{"formula": "hydroxylated α-cristobalite SiO2(101) (single silanols, 4.9 OH/nm²)", "case": "band of the symmetric C-H stretch of CH3 bonded to Al (2 modes per cell) at the reacting site after the step Hf-O-H* + AlMe3 → Hf-O-AlMe2* + CH4 (earlier: HfCl4 binds at O-H and loses Cl as HCl, then H2O replaces the grafted group's Cl with OH, releasing HCl (three times)), supercell cross-section 1.6 nm²", "xc": "GGA-PBEsol", "remark": "not checked against measurements; the product may have lower forms; rough, from few k-points", "in-plane infrared intensity Ix + Iy per cell [km/mol]": 14}
{"formula": "H/Si(100)-(2×1) at 1 ML coverage (one H on each dimerized Si)", "case": "band of the rock of CH3 bonded to C (mixed with the C-C stretch of CH3 bonded to C; the 3rd highest in wavenumber of 5 such; 5 modes per cell) at the reacting site after the step Si-H* + Mo(NtBu)2(NMe2)2 → Si-Mo(NtBu)2(NMe2)* + HNMe2, supercell cross-section 1.2 nm²", "xc": "GGA-PBEsol", "remark": "not checked against measurements; the product may have lower forms", "infrared intensity I⊥ (per cell, field perpendicular to the surface plane) [km/mol]": 0.3}